{"compound": "tetragonal Ga2Pd2U", "space_group": "I4/mmm", "method": "HSE06", "net magnetization [μ_B/atom]": 0.00}
{"compound": "V5Au7", "space_group": "C2/m", "method": "LDA", "net magnetization [μ_B/atom]": 0.25}
{"compound": "hexagonal MnPd3", "space_group": "P6_3/mmc", "method": "AM05+SOC", "net magnetization [μ_B/atom]": 1.20}
{"compound": "orthorhombic FePt5", "space_group": "Cmmm", "method": "mBEEF", "net magnetization [μ_B/atom]": 0.78}
{"compound": "monoclinic CMnO3", "space_group": "P2/c", "system": "spins parallel", "method": "SCAN+rVV10", "net magnetization [μ_B/atom]": 1.00}
{"compound": "monoclinic O8RbS2V", "space_group": "C2/m", "system": "on the lattice of KVS2O8", "method": "r2SCAN", "net magnetization [μ_B/atom]": 0.17}
{"compound": "orthorhombic AlB4Mn2W", "space_group": "Pmmm", "system": "on the lattice of CrMn2AlB4", "method": "PBEsol", "net magnetization [μ_B/atom]": 0.18}
{"compound": "tetragonal MnNiSc2", "space_group": "P4/mmm", "method": "BEEF-vdW", "net magnetization [μ_B/atom]": 0.53}
{"compound": "cubic CoV", "space_group": "Pm-3m", "system": "+1.5% uniaxial strain along [111]", "method": "LDA", "net magnetization [μ_B/atom]": 0.85}
{"compound": "Mn4Ga2GeC", "space_group": "P-3m1", "method": "PBEsol", "net magnetization [μ_B/atom]": 1.07}
{"compound": "layered perovskite O4Sr2V", "system": "-1.5% biaxial strain in the (100) plane, other dimensions held", "method": "LDA", "net magnetization [μ_B/atom]": 0.11}
{"compound": "Fe3RhPt2", "space_group": "P3m1", "method": "r2SCAN", "net magnetization [μ_B/atom]": 1.67}